Formula	Case	Functional	Remark	C 1s core-level binding energy minus that of C bonded to 3 H and one N in SiMe2(NMe2)2(g) [eV]	Initial-state contribution to the C 1s core-level shift relative to C bonded to 3 H and N in gas-phase SiMe2(NMe2)2 [eV]	C 1s ΔEB, final-state part (ref. C bonded to 3 H and 1 N in SiMe2(NMe2)2 gas) [eV]
(101)-oriented α-cristobalite SiO2 with a single-silanol surface concentration of 4.9 × 10¹⁴ cm⁻²	C atom (in C4H11NSi; bonded to 2 H and N) of the adsorbed product of the step O-SiMe2(NMe2)* + H → O-SiMe2(NMeCH2)* + H2 (earlier: SiMe2(NMe2)2 binds at O-H and loses NMe2 as HNMe2), adsorbed at an areal density of 0.61/nm²	r2SCAN ΔSCF on r2SCAN+rVV10 geometries	not checked against measurements; the product may have lower forms; about the mean of a spin-split line	-0.42	0.60	-1.02